Calculated properties

EuAl2 (Fd-3m)
functional: r2SCAN
largest atomic magnetic moment: 6.86 μ_B
saturation magnetization: 0.00 T
magnitude of the spin polarisation of the Fermi-level density of states: 0.0 %
ferromagnetic stabilization energy relative to the lowest competing magnetic order: -13 meV per magnetic atom

CaRh2GaSi (I4mm)
functional: r2SCAN+rVV10
atomic volume: 17.2 Å3/atom